Simulation summary

| crystal | space group | case | theory | remark | result | observed |
|---|---|---|---|---|---|---|
| SnGeSi | Imma | (010) surface, hydrogen-terminated film, 8.4 Å thick | GAM | - | calculated Eg^dir 0.486 eV | - |
| gold silver indium antimonide Au₆AgIn₂Sb | Cm | neutral In monovacancy (V(In)) (10-fold site), 30-atom supercell | DFT (r2SCAN) | - | DOS within ~0.4 eV of EF 0.303 states/eV per atom | - |
| Au-In-Sn compound Au₃In₄Sn₂ | P3m1 | Mg substitutional on Sn (Mg(Sn)) (site 1 of 2), sublattice concentration 1/8 | DFT (PBEsol) | doubtful | substitution energy -0.75 eV | - |
| Ti-Ta-Co compound Ti₅TaCo₆ | - | (010) slab, film thickness ~12 Å, {110}-oriented with respect to the parent cubic axes, Ni in place of the outermost Co | BLYP | doubtful | workfunction 3.12 eV | - |
| ordered TiIn₀.₈Al₀.₂ | P4/mmm | - | DFT (PBEsol) | - | atomic volume 17.9 Å3/atom | - |
| Zr5S4 | I4/m | - | AM05 | doubtful: it includes the strain energy of another functional's geometry | formation energy -1.45 eV per atom | - |
| YScIrZn | F-43m | (110) surface, 7.1 Å film | DFT (PBEsol) | - | DOS within ~0.2 eV of EF 0.760 states/eV per atom | - |
| Ti-Ru-Al compound TiRu₆Al₅ | Cmmm | (010) surface, film thickness 19.0 Å | DFT (PBEsol) | - | DOS within ~0.2 eV of EF 0.810 states/eV per atom | - |
| magnesium scandium gallium oxide Mg₂Sc₃GaO₈ | Cm | neutral Ga on the Sc site (Ga(Sc)) (site 1 of 3), 28-atom simulation cell, with respect to the elemental phases | SG4 | doubtful: it includes the strain energy of another functional's geometry | E_form 4.93 eV | - |
| PdSn | P63/mmc | (10-10) surface, 3.5 Å film | hybrid DFT (HSE06) | - | calculated band-gap energy 0.00 eV | bulk PdSn (B31, Pnma): band gap = 0 eV (a metal, no gap) |
| cobalt palladium silicide CoPdSi | P4/nmm | - | DFT (r2SCAN) | - | DOS within ~0.2 eV of EF 0.681 states/eV per atom | - |
| CsK₂AsO₄ | I4̄2m | (100) surface, film thickness 15.9 Å | DFT (LDA) | - | electron affinity (EA) 2.35 eV | - |
| V₃PO₇ | R3m | (112̄0) surface, film thickness 4.0 Å | hybrid DFT (HSE06) | - | calculated band-gap energy 1.59 eV | - |
| MgCd4Se2Te3 | Cm | (010) surface, 8.9 Å film | PBEsol+D3(BJ) | - | electron affinity (EA) 3.78 eV | - |
| Rh-Pt compound RhPt₅ | - | (100) slab, ca. 10 Å thick | hybrid DFT (HSE06) | - | DOS within ~0.2 eV of EF 1.127 states/eV per atom | - |
| Fe-Co-Pt-Ni compound Fe₆Co₄PtNi | P4mm | - | DFT (PBEsol) | - | formation energy -0.02 eV per atom | - |
| potassium indium bromide KInBr₃ | P3̄ | Si substitutional on In (Si(In)) (site 2 of 2), sublattice concentration 1/8 | DD-RSH-CAM | - | calculated maximum gap around the Fermi energy 2.191 eV; calculated electronic gap between occupied and empty levels 1.819 eV; net spin magnetic moment per cell 1 Bohr magnetons; largest local magnetic moment (spin contribution) 0.315 Bohr magnetons | - |
| ordered TiW₀.₅Mo₀.₅Te₄ | Pmm2 | Ta substitutional on Mo (Ta(Mo)), sublattice concentration 1/4 | r2SCAN+rVV10 | - | DOS within ~0.4 eV of EF 0.625 states/eV per atom | - |
| strontium silver sulfide SrAg₂S₂ | P3̄m1 | Na substitutional on Sr (Na(Sr)), sublattice concentration 1/9 | DFT (r2SCAN) | - | substitution energy 3.20 eV | - |
| Pt-Ag compound Pt₂Ag | P3̄m1 | (101̄1) surface, film thickness 13.6 Å | hybrid DFT (HSE06) | - | DOS within ~0.2 eV of EF 0.670 states/eV per atom | - |
| Sc-Co-Ga compound Sc₂Co₃Ga | P6₃/mmc | - | DFT (r2SCAN) | - | Hill-averaged Poisson ratio 0.318; longitudinal sound velocity vl (polycrystalline) 5.949 km/s; S-wave velocity of the polycrystalline material 3.070 km/s; Debye temperature from elastic constants 426.5 K | - |
| Th₂N₂S | P3̄m1 | (112̄0) surface, film thickness 12.0 Å | HISS+SOC | - | calculated Eg^dir 2.683 eV | - |
| Mg6ZnIn2 | P-62m | Cd substituting for Mg (12-fold site), 1 in 18 | OFR2 | - | DOS within ~0.4 eV of EF 0.389 states/eV per atom | - |
| magnesium beryllium cadmium telluride MgBeCd₂Te₄ | Cm | - | PET-OMat-S (machine-learned potential) | - | formation energy -0.50 eV per atom | - |